When an arsenic dangling bond with two Ga neighbours and one Al neighbour plus an added F atom, near an Al2O3/GaAs(001) (As-terminated) interface (in GaAs, 1.0 Å from the lower As-terminated GaAs(001)/Al2O3 interface (no. 2)) is calculated with HISS (remark: one site in one model; shallow levels aren't counted; a lower structure may be missing; the passivant also bonds to other atoms; the passivant doesn't stay bonded at the defect; includes a wider rearrangement of the stack; the defect moves or rebonds away from this site), the stable defect charge at EF − EV = 0, with EV that of GaAs is 0.00 e and the stable defect charge state at EF = EC of GaAs is -2 e.